amorphous SiO2 with 1.4 free OH per nm², etch step (*O)2SiF2 + HCl(g) → (*O)SiClF2 + *OH (HCl breaking the Si-O back bond; once the site has reacted with 1 HF), at the Si that starts bonded to F at 1.58, F at 1.58, O at 1.59 and O at 1.60 Å, whose 1.60 Å bond breaks, 1.45 nm² cell by HSE06-D3(BJ)//r²SCAN+rVV10 (remark: not checked against measurements; one patch of a glass that a learned potential made; one site of one small amorphous model; the surface is metastable, as it has a lower form) → pre-reaction adsorption energy (negative = favorable) -0.34 eV, product energy relative to the separated reactants 0.15 eV, reaction energy from separated reactants to product at the most favorable site found -0.11 eV
In-Ga-Zn oxide (amorphous, 5:1:6 metal atomic ratio), Zn atom (bonded to 4 O at 1.90 to 1.99 Å), sample 2, generated by quenching, no defect introduced by DFT-r2SCAN (remark: such values missed their lab check; a learned potential made the glass) → nuclear quadrupole coupling constant C_Q of ⁶⁷Zn -14.3 MHz, EFG tensor asymmetry 0.44